Within HSE06 (partly with r2SCAN force constants) + T-matrix and Boltzmann transport, an antimony-for-aluminum substitution in aluminum nitride (q = -2, defect density 1×10²⁰ cm⁻³, without phonon-carrier scattering, orientational average) (remark: the same calculation in r2SCAN missed its lab check on dopants that give free carriers; the defect's scattering is probably a little low; from a small supercell, whose images affect the defect strongly) is found to have a lattice thermal conductivity κ_L at 300 K including only the force-constant perturbation of the defect of 110 W/(m·K).
A surface Mo atom (bonded to H and 10 Mo; level with the adsorbate-free surface's top heavy atom; one of 2 alike) beside reacted PhSH (split into C6H5S (on Mo) and H (on Mo)) on clean Mo(110) (surface concentration Γ = 0.89 nm⁻²) was studied in RPBE ΔSCF on r2SCAN+rVV10 geometries (remark: its lab check passed, but had no case like this; other products may be lower), where its E_B(Mo 3d5/2) (E_F = 0, calibrated to one experimental line) equals 227.73 eV and its binding energy offset of the molybdenum 3d5/2 photoemission peak from the substrate's own peak equals -0.17 eV.
Within RPBE//rev-vdW-DF2, loss of one H atom from adsorbed CH3CH(CH3)NCHCNC(CH3)CH3 to the surface, forming CH3CH(CH3)NCHCNC(CH2)CH3* and H*, on Si-terminated NiSi2(111) (remark: not checked against measurements) is found to have a ΔE_r (each adsorbed species calculated separately) of -0.14 eV.
An O atom (bonded to 1 In, 1 Ga and 2 Zn at 1.86 to 2.34 Å) in low-density amorphous InGaZnO4 (5.24 g/cm³) (melt-quench model no. 5, without defects) was studied in r2SCAN with semicore states (remark: such values missed their lab check; a learned potential made the glass), where its electric quadrupole coupling constant C_Q of the O-17 nucleus equals 3.97 MHz.